Simulation summary

4H-SiC, magnesium on the carbon site, 4H, C(k) site, q = +4, off-center Mg (vacancy-interstitial-like), no phonon-carrier scattering, orientational average by HSE06 (partly with r²SCAN force constants) + T-matrix and Boltzmann transport (remark: the same calculation in r2SCAN missed its lab check on dopants that give free carriers; the defect's scattering is probably a little low; rough, as it's largely extrapolated to long waves; from a small supercell, whose images affect the defect strongly; rough, as an atom is too loosely held to be harmonic) => 300 K lattice thermal conductivity at a defect density of 1E21 cm-3 36.5 W/m·K
bixbyite In2O3, carbon on the oxygen site, q = +4, C displaced from the lattice site on relaxation, similar to a vacancy–interstitial complex, without phonon–carrier scattering by r²SCAN + T-matrix and Boltzmann transport (remark: this method missed its lab check on dopants that give free carriers; the defect's scattering is probably a little low; the change in the bonds probably reaches beyond the atoms calculated; rough, as it's largely extrapolated to long waves; rough, as an atom is too loosely held to be harmonic) => 300 K lattice thermal conductivity at a defect density of 1E21 cm-3 4.01 W/m·K
ZnInGaO4 [R3m], iron on the zinc site, ordered host, defect charge +1, spin moment 5 μB per defect, carrier scattering of phonons omitted, direction-averaged by PBEsol (partly with r²SCAN force constants) + T-matrix and Boltzmann transport (remark: the same calculation in r2SCAN missed its lab check on dopants that give free carriers; the defect's scattering is probably a little low; leaves out scattering by the defect's spin or reorientation; the real, disordered material conducts heat much less well) => lattice thermal conductivity at 300 K for a defect concentration of 1 × 10¹⁷ cm⁻³ 23.2 W/m·K, phonon thermal conductivity at 300 K and a defect density of 1 × 10¹⁸ cm⁻³ 23.2 W/m·K, κL at 300 K with 1 × 10¹⁹ defects/cm³ 23.1 W/m·K, lattice thermal conductivity κL (300 K, 1e20 defects/cm³) 22.3 W/m·K, 300 K lattice thermal conductivity at a defect density of 1E21 cm-3 18.1 W/m·K
c-BAs, molybdenum on the boron site, charge state -1, free-carrier scattering neglected, defect concentration 1 × 10²⁰ cm⁻³ by PBEsol (partly with r²SCAN force constants) + T-matrix and Boltzmann transport (remark: the same calculation in r2SCAN missed its lab check on dopants that give free carriers; from a small supercell, whose images affect the defect strongly) => LTC at 300 K with the defect modelled solely by its mass difference ΔM 177 W/m·K, κ_lat at 300 K with the defect modeled as a pure force-constant perturbation 156 W/m·K
wurtzite AlN [P63mc], phosphorus at an interstitial site, charge state -1, free-carrier scattering neglected, defect concentration 1 × 10²⁰ cm⁻³ by HSE06 (partly with r²SCAN force constants) + T-matrix and Boltzmann transport (remark: the same calculation in r2SCAN missed its lab check on dopants that give free carriers; the defect's scattering is probably a little low) => lattice thermal conductivity perpendicular to the c axis at 300 K 88.3 W/m·K, κL ∥ c at 300 K 96.3 W/m·K
α-BeO, chlorine on the oxygen site, charge state +1, free-carrier scattering neglected, defect concentration 1 × 10²⁰ cm⁻³ by HSE06 (partly with r²SCAN force constants) + T-matrix and Boltzmann transport (remark: the same calculation in r2SCAN missed its lab check on dopants that give free carriers; the defect's scattering is probably a little low) => lattice thermal conductivity perpendicular to the c axis at 300 K 205 W/m·K, κL ∥ c at 300 K 207 W/m·K
wurtzite GaN [P63mc], Ge on Ga's site, charge +1, no free-carrier scattering, 1e20 defects/cm³, averaged over directions by HSE06 (partly with r²SCAN force constants) + T-matrix and Boltzmann transport (remark: the same calculation in r2SCAN missed its lab check on dopants that give free carriers; the defect's scattering is probably a little low) => phonon thermal conductivity at 300 K with mean free paths limited to 20 nm by boundary scattering 20.2 W/m·K, phonon thermal conductivity at 300 K with mean free paths limited to 100 nm by boundary scattering 55.0 W/m·K, phonon thermal conductivity at 300 K with mean free paths limited to 1000 nm by boundary scattering 125 W/m·K
monoclinic Ga2O3, boron on the gallium site, tetrahedrally coordinated Ga site, neutral charge state, B displaced off-site after relaxation, defect density 1×10^20 cm^-3, orientational average by PBEsol (partly with r²SCAN force constants) + T-matrix and Boltzmann transport (remark: the same calculation in r2SCAN missed its lab check) => LTC at 300 K with the defect modelled solely by its mass difference ΔM 16.2 W/m·K, κ_lat at 300 K with the defect modeled as a pure force-constant perturbation 14.1 W/m·K
cubic diamond (C), substitutional aluminum, defect charge +1, spin moment 2 μB, concentration 1·10²⁰ cm⁻³, neglecting scattering by free electrons and holes by PBEsol (partly with r²SCAN force constants) + T-matrix and Boltzmann transport (remark: the same calculation in r2SCAN missed its lab check on dopants that give free carriers; leaves out scattering by the defect's spin or reorientation; rough, as its spin state depends on the k-points) => phonon thermal conductivity at 300 K with mean free paths limited to 20 nm by boundary scattering 61.4 W/m·K, phonon thermal conductivity at 300 K with mean free paths limited to 100 nm by boundary scattering 157 W/m·K, phonon thermal conductivity at 300 K with mean free paths limited to 1000 nm by boundary scattering 309 W/m·K
α-Al2O3 [R-3c], interstitial H, charge -1, no free-carrier scattering, averaged over directions by r²SCAN + T-matrix and Boltzmann transport (remark: this method missed its lab check on dopants that give free carriers; the defect's scattering is probably a little low) => lattice thermal conductivity at 300 K for a defect concentration of 1 × 10¹⁷ cm⁻³ 39.5 W/m·K, phonon thermal conductivity at 300 K and a defect density of 1 × 10¹⁸ cm⁻³ 39.4 W/m·K, κL at 300 K with 1 × 10¹⁹ defects/cm³ 38.8 W/m·K, lattice thermal conductivity κL (300 K, 1e20 defects/cm³) 33.8 W/m·K, 300 K lattice thermal conductivity at a defect density of 1E21 cm-3 20.3 W/m·K
c-BN, oxygen at an interstitial site, charge state +1, 1 unpaired electron, free-carrier scattering neglected by r²SCAN + T-matrix and Boltzmann transport (remark: this method missed its lab check on dopants that give free carriers; the defect's scattering is probably a little low; leaves out scattering by the defect's spin or reorientation) => lattice thermal conductivity at 300 K for a defect concentration of 1 × 10¹⁷ cm⁻³ 813 W/m·K, phonon thermal conductivity at 300 K and a defect density of 1 × 10¹⁸ cm⁻³ 801 W/m·K, κL at 300 K with 1 × 10¹⁹ defects/cm³ 712 W/m·K, lattice thermal conductivity κL (300 K, 1e20 defects/cm³) 441 W/m·K, 300 K lattice thermal conductivity at a defect density of 1E21 cm-3 195 W/m·K
cubic GaAs, fluorine on the arsenic site, uncharged defect, fluorine relaxed away from the ideal site, effectively an interstitial with an adjacent vacancy by r²SCAN + T-matrix and Boltzmann transport (remark: this method missed its lab check) => lattice thermal conductivity at 300 K for a defect concentration of 1 × 10¹⁷ cm⁻³ 42.5 W/m·K, phonon thermal conductivity at 300 K and a defect density of 1 × 10¹⁸ cm⁻³ 41.8 W/m·K, κL at 300 K with 1 × 10¹⁹ defects/cm³ 36.3 W/m·K, lattice thermal conductivity κL (300 K, 1e20 defects/cm³) 19.6 W/m·K, 300 K lattice thermal conductivity at a defect density of 1E21 cm-3 7.08 W/m·K
zinc-blende GaP, vacancy on P's site, defect charge +1, carrier-phonon scattering not included by r²SCAN + T-matrix and Boltzmann transport (remark: this method missed its lab check on dopants that give free carriers; the defect's scattering is probably a little low; rough, as it's largely extrapolated to long waves; a lower structure may have been missed; this charge state may not be the stable one; rough, as an atom is too loosely held to be harmonic) => 300 K lattice thermal conductivity at a defect density of 1E21 cm-3 5.94 W/m·K
c-BP, tin on the phosphorus site, charge state -1, free-carrier scattering neglected, defect concentration 1 × 10²⁰ cm⁻³ by PBEsol (partly with r²SCAN force constants) + T-matrix and Boltzmann transport (remark: the same calculation in r2SCAN missed its lab check on dopants that give free carriers) => LTC at 300 K with the defect modelled solely by its mass difference ΔM 152 W/m·K, κ_lat at 300 K with the defect modeled as a pure force-constant perturbation 366 W/m·K
zinc-blende GaSb [F-43m], boron on the antimony site, defect charge -2, carrier-phonon scattering not included by HSE06 (partly with r²SCAN force constants) + T-matrix and Boltzmann transport (remark: the same calculation in r2SCAN missed its lab check on dopants that give free carriers; the defect's scattering is probably a little low) => lattice thermal conductivity at 300 K for a defect concentration of 1 × 10¹⁷ cm⁻³ 40.8 W/m·K, phonon thermal conductivity at 300 K and a defect density of 1 × 10¹⁸ cm⁻³ 40.4 W/m·K, κL at 300 K with 1 × 10¹⁹ defects/cm³ 37.8 W/m·K, lattice thermal conductivity κL (300 K, 1e20 defects/cm³) 25.6 W/m·K, 300 K lattice thermal conductivity at a defect density of 1E21 cm-3 10.1 W/m·K
baddeleyite (ZrO2), carbon on the zirconium site, neutral, off-site C, vacancy–interstitial-like, defect concentration 1×10²⁰ cm⁻³, directionally averaged by r²SCAN + T-matrix and Boltzmann transport (remark: this method missed its lab check; the host's anharmonic force constants fit less well than usual) => phonon thermal conductivity at 300 K with mean free paths limited to 20 nm by boundary scattering 4.21 W/m·K, phonon thermal conductivity at 300 K with mean free paths limited to 100 nm by boundary scattering 5.79 W/m·K, phonon thermal conductivity at 300 K with mean free paths limited to 1000 nm by boundary scattering 7.44 W/m·K